formula	case	method	remark	result
hydrogen-passivated Si(100)-2×1 surface with one hydrogen atom on each dimer atom	etch step (*Si)2(*SiH)SiI + I2(g) → (*Si)(*SiH)SiI2 + *SiI (I2 breaking the Si-Si back bond), 1.18 nm² supercell	r2SCAN+rVV10	this method missed its lab check on barriers; a lower path may exist	energy barrier from the adsorbed reactants to the transition state 1.54 eV; E_TS (relative to separated reactants) 1.13 eV; energy barrier for the reverse reaction 0.57 eV; E_a,overall (largest value of later-state energy minus earlier-state energy) 1.54 eV
α-cristobalite SiO2(101) with 4.9 F per nm²	ligand transfer F* + Al(CH3)2(OCH3) → OCH3* + AlF(CH3)2, which hands OCH3 to a top Si atom (originally bonded to 3 O and 1 F), 1.63 nm² cell	ωB97M-V//r2SCAN+rVV10	r2SCAN+rVV10 missed its lab check on barriers; no saddle was found	intrinsic activation energy (relative to the adsorbed reactant) 0.90 eV; overall barrier including desorption (largest rise from any state to a later one) 0.90 eV
half-SH, half-H terminated Ge(100)-(2×1) surface (one of each per dimer, every SH on the same side of the row)	etch step (*Ge)2(*GeH)Ge(SH) + H2O(g) + H2O(g) → (*Ge)2Ge(OH)(SH) + *GeH2 + H2O(g) (H2O breaking the Ge-Ge dimer bond, with a second H2O as the proton's relay), site Ge starting with bonds to S at 2.26 Å and to Ge at 2.45, 2.46, 2.50 Å, 1.28 nm² cell	ωB97M-V//r2SCAN+rVV10	r2SCAN+rVV10 missed its lab check on barriers	intrinsic activation energy (relative to the adsorbed reactant) 1.58 eV; E_TS relative to the separated reactants 0.57 eV; reverse barrier height referenced to the adsorbed products 1.10 eV; overall barrier including desorption (largest rise from any state to a later one) 1.58 eV
clean r-TiO₂(110)	reaction TiCl4 → TiCl3* + Cl* (dissociative adsorption), surface cell area 1.15 nm²	r2SCAN+rVV10	this method missed its lab check on barriers; no saddle was found; sensitive to the slab's thickness; the barrier from the intact adsorbed state is unknown	activation energy relative to the initial point of the path 0.00 eV
fluorinated cubic bixbyite In₂O₃(111) (bridging F: 3.4 nm⁻²)	etch step *InF + *O + HF(g) + HF(g) → *InF-F + *O-H + HF(g) (HF splitting its H-F bond over InF and O, with a second HF as the proton's relay), at a site with one In that starts bonded to O at 2.15, O at 2.16, O at 2.20, O at 2.25, O at 2.27 and F at 2.28 Å, 1.78 nm² cell	RPBE//r2SCAN+rVV10	not checked against measurements; a barrierless path may exist; a higher saddle may lie on the way; a lower path may exist; no saddle was found	barrier height above the first point on the reaction path 0.43 eV
β-Si3N4(0001) with 6.0 NH2 and 6.0 NH per nm²	reaction N-SiMe(NMe2)2* + NH3 → N-SiMe(NH2)(NMe2)* + HNMe2 (co-reactant's ligand exchange; following N-H* + SiMe(NMe2)3 → N-SiMe(NMe2)2* + HNMe2; the grafted Si is bonded to one NH of the surface), 1.50 nm² cell	rev-vdW-DF2//r2SCAN+rVV10	r2SCAN+rVV10 missed its lab check on barriers	E_a (from the adsorbed state) 1.61 eV; energy of the transition state with respect to the infinitely separated reactants 1.20 eV; reverse activation barrier E_a,r with respect to the adsorbed products 1.50 eV
H-terminated Si₀.₅Ge₀.₅(100)-(2×1) with one H per dimer atom	etch step (*Ge)(*Si)Si(OH)2 + H2O(g) + H2O(g) → (*Si)Si(OH)3 + *GeH + H2O(g) (H2O breaking the Si-Ge back bond, with a second H2O as the proton's relay; once the site has reacted with 1 H2O), the Si whose 2.40 Å bond is severed, initially bonded to O (1.64, 1.65 Å), Si (2.36 Å) and Ge (2.40 Å), simulation cell of 1.22 nm²	r2SCAN+rVV10	this method missed its lab check on barriers; one random arrangement of the alloy	energy barrier from the adsorbed reactants to the transition state 1.20 eV; E_TS (relative to separated reactants) 0.10 eV; reverse activation barrier with respect to the adsorbed final state 1.15 eV
amorphous-phase ZnSnO₃	reaction Sn-O + NH3 → Sn-NH2 + H-O of one molecule with one Sn-O bond, for the bond with the lowest-energy transition state found	PBE0-D3(BJ) on r2SCAN+rVV10 geometries	barely checked against measurements; a learned potential made the glass; probably about 0.2 eV too low, to judge by coupled cluster on molecules; the search is unsure in glasses with a metal; the attacked bond doesn't fully break; a higher saddle may lie on the way	ΔE‡ relative to the molecule's lowest minimum beside the bond 0.50 eV
bare A face of InP(111) reconstructed with 2×2 periodicity	reaction CCl4(g) → CCl3* + Cl* (dissociative adsorption; CCl3 goes to the P atom and Cl to the In atom) at two bonded surface atoms (bare In and bare P), surface cell area 1.80 nm²	r2SCAN+rVV10	this method missed its lab check on barriers	activation barrier from the adsorbed state 0.48 eV; TS energy vs. separated reactants 0.00 eV; activation energy for the back reaction 1.15 eV; overall kinetic barrier (largest cumulative energy climb between any state and a later one) 0.48 eV
clean InSb(110)	reaction Si2H6(g) → SiH3* + SiH3* (dissociative adsorption; SiH3 goes to the In atom and SiH3 to the Sb atom) at two bonded surface atoms (bare In and bare Sb), 1.80 nm² cell	rev-vdW-DF2//r2SCAN+rVV10	r2SCAN+rVV10 missed its lab check on barriers	activation barrier from the adsorbed state 1.58 eV; TS energy vs. separated reactants 1.13 eV; activation energy for the back reaction 1.68 eV; overall kinetic barrier (largest cumulative energy climb between any state and a later one) 1.58 eV
Si-rich hydrogenated amorphous silicon nitride (a-SiN:H, 13 at.% H, Si₅₂N₅₆H₁₆ supercell)	reaction Si-Si + NH3 → Si-NH2 + H-Si of one molecule with one Si-Si bond, for the bond with the lowest-energy transition state found	PBE0-D3(BJ) on r2SCAN+rVV10 geometries	barely checked against measurements; the glass is a bond-switching model; probably about 0.2 eV too low, to judge by coupled cluster on molecules; a higher saddle may lie on the way	ΔE‡ relative to the molecule's lowest minimum beside the bond 1.01 eV
silicon (amorphous, hydrogenated, 10 at.% H, cell formula H₁₂Si₁₀₈)	reaction Si-Si + CH3OH → Si-OCH3 + H-Si of one molecule with one Si-Si bond, at one 2.43 Å bond picked for a low product, with the attacked Si bonded to 4 Si, and the leaving Si to 4 Si at angles of 62°, 91° and 119° to the bond	rev-vdW-DF2 on r2SCAN+rVV10 geometries	barely checked against measurements; a learned potential made the glass; other bonds change too; probably about 0.2 eV too low, to judge by coupled cluster on molecules; next to no barrier is left with zero-point energy; a higher saddle may lie on the way	ΔE‡ relative to the molecule's lowest minimum beside the bond 0.14 eV
GaN (101̄0) facet with one Ga–NH₂ bond per top Ga and one N–H bond per top N	reaction N-H* + InMe3 → N-InMe2* + CH4 (first ligand exchange), 0.99 nm² surface cell	rev-vdW-DF2//r2SCAN+rVV10	r2SCAN+rVV10 missed its lab check on barriers; a lower path may exist	E_a (from the adsorbed state) 1.38 eV; energy of the transition state with respect to the infinitely separated reactants 0.48 eV; reverse activation barrier E_a,r with respect to the adsorbed products 1.63 eV; overall energy barrier including desorption (largest rise from any state to a subsequent one) 1.38 eV
bare MgO(100) surface	reaction TiCl4 → TiCl3* + Cl* (dissociative adsorption), surface cell area 1.41 nm²	HSE06-D3(BJ)//r2SCAN+rVV10	r2SCAN+rVV10 missed its lab check on barriers; the saddle covers only part of the step	activation barrier from the adsorbed state 1.07 eV; TS energy vs. separated reactants -1.77 eV
hydroxylated Al₂O₃(0001) of the α phase, with 5.1 terminal and 5.1 bridging OH groups per nm²	reaction O-H* + SiH2Cl2 → O-SiH2Cl* + HCl (first ligand exchange), 1.37 nm² surface cell	RPBE//r2SCAN+rVV10	r2SCAN+rVV10 missed its lab check on barriers; the saddle covers only part of the step	ΔE‡ from the start of the reaction path 0.52 eV; energy of the transition state with respect to the infinitely separated reactants 0.81 eV; reverse activation energy (largest rise from a minimum to a saddle point) 0.31 eV; overall energy barrier including desorption (largest rise from any state to a subsequent one) 0.81 eV
(100)-oriented HfF₄ surface	ligand transfer F* + SiBr4 → Br* + SiFBr3, which hands Br to a top Hf atom (originally bonded to 6 F), surface unit cell of 1.52 nm²	r2SCAN+rVV10	this method missed its lab check on barriers	intrinsic activation energy (relative to the adsorbed reactant) 0.79 eV; E_TS relative to the separated reactants 0.17 eV; reverse barrier height referenced to the adsorbed products 0.93 eV
Ge(001)-(2×1) with all other surface sites capped by H	reaction SiH2Cl2(g) → SiHCl2* + H* (dissociative adsorption; SiHCl2 goes to the Sn atom and H to the Ge atom) at the two atoms of one dimer (bare Ge and bare Sn), surface cell area 2.56 nm²	r2SCAN+rVV10	this method missed its lab check on barriers; one fragment hasn't reached its own site; the saddle may be that of another motion	forward barrier from an intermediate state 0.56 eV; TS energy vs. separated reactants 0.04 eV; overall kinetic barrier (largest cumulative energy climb between any state and a later one) 0.56 eV
hydroxylated β-Ga₂O₃(010) surface (5.8 terminal OH nm⁻², 5.8 bridging OH nm⁻²)	reaction O-ZnMe* + H2O → O-Zn(OH)* + CH4 (co-reactant's ligand exchange; following O-H* + ZnMe2 → O-ZnMe* + CH4; the grafted Zn is bonded to one O and two OH of the surface), surface cell area 1.37 nm²	RPBE//r2SCAN+rVV10	r2SCAN+rVV10 missed its lab check on barriers	activation barrier from the adsorbed state 1.18 eV; TS energy vs. separated reactants 1.09 eV; E_b,rev referenced to the adsorbed products 0.60 eV
amorphous HfOF₂ model	ligand transfer F* + HCl → Cl* + HF, which hands Cl to a top Hf atom (originally bonded to 6 F), surface unit cell of 1.39 nm²	rev-vdW-DF2//r2SCAN+rVV10	r2SCAN+rVV10 missed its lab check on barriers; one site of one small amorphous model; the barrier may be largely the molecule's release from another site	intrinsic activation energy (relative to the adsorbed reactant) 0.64 eV; E_TS relative to the separated reactants 0.16 eV; reverse barrier height referenced to the adsorbed products 0.12 eV; overall barrier including desorption (largest rise from any state to a later one) 0.75 eV